Calculated properties

MnMg2I3Br3 in P1 by r²SCAN+rVV10 => density 4.350 g/cm³, mean distance to the nearest neighbour 2.739 Å, lattice constant a 6.691 Å, lattice constant b 6.893 Å, lattice constant c 6.914 Å, mean distance from I to its 3 nearest neighbours 2.892 Å
ScZnIn in P63mc, (11-20) surface, 6.7 Å film by HISS => work function 4.35 eV
Li2PdSb in F-43m, neutral Pd-on-Li antisite (next to 4 Li and 4 Pd), 32-atom cell, from the pure elements by mBEEF (remark: doubtful: it includes the strain energy of another functional's geometry) => formation energy 0.87 eV
Ni7Pt4Ir in P-3m1, Pd substituting for Ni (Pd_Ni) (site 1 of 4), 14.3% Pd by LDA => density of states within about 0.4 eV of the Fermi level 1.528 states/eV per atom, spin polarisation near the Fermi level -29.92 %, net spin moment of the cell 3.86 μB, largest spin moment on one atom 0.705 μB
Mo10Si5P in C2, neutral Si vacancy (V_Si) (next to 10 Mo), 32-atom cell, from the pure elements by LDA (remark: doubtful: it includes the strain energy of another functional's geometry) => formation energy 3.32 eV
AgMoFr2Br6 in Fm-3m, Cs substituting for Fr (Cs_Fr), 1 in 8 by r2SCAN => computed widest gap near the Fermi level 1.184 eV, computed gap between filled and empty levels 1.184 eV
ZrNb3Ti2Ge4 in Amm2 by MS1 => density of states within about 0.4 eV of the Fermi level 0.423 states/eV per atom
ordered GaP0.8Sb0.2 in Cm by SevenNet-0 (machine-learned potential) => volume 22.1 Å³/atom